- Hf$_4$S$_7$Se, atomically thin sheet: MACE-MPA-0+D3(BJ) (machine-learned potential) (remark: doubtful: the cell and its end members may not have kept one structure) mixing energy relative to isostructural HfS$_2$ and HfSe$_2$ sheets 0.792 meV per atom